{"formula": "Al5Sb3Te3", "sg": "Pmm2", "xc": "DD-RSH-CAM with spin-orbit coupling", "theoretical band gap [eV]": 1.6}
{"formula": "K2GeBr4Cl2", "sg": "I4/mmm", "xc": "r2SCAN+rVV10", "magnetization M [μB per atom]": 0.0}
{"formula": "ZnLuKTe3", "sg": "Cmcm", "xc": "r2SCAN+rVV10", "magnetization M [μB per atom]": 0.0}
{"formula": "Cu2VTi", "sg": "P4/nmm", "case": "(001) facet", "xc": "r²SCAN", "vacuum work function [eV]": 3.8}
{"formula": "β-Rb2C2O4", "case": "(021) facet", "xc": "r²SCAN", "surface energy σ [J/m2]": 0.2}
{"formula": "Al3IrZr2", "sg": "P6_3/mmc", "xc": "GGA-PBEsol", "theoretical density [g/cc]": 7.55, "decomposition energy (negative if stable) [meV atom⁻¹]": 15, "density of states at the Fermi energy [per eV per atom]": 1.05}
{"formula": "Y2Co2O7", "sg": "Fd-3m", "case": "(100) surface", "xc": "r²SCAN", "molecular H2 adsorption energy (DFT, r2SCAN) [eV]": -0.15}
{"formula": "Ti4N5", "sg": "I4/m", "case": "isolated Mg impurity", "xc": "r²SCAN", "magnesium heat of solution [eV]": -1.53, "enthalpy of solution of Mg at saturation [eV]": 0.75, "volume change per Mg solute atom [Å³]": 3.1}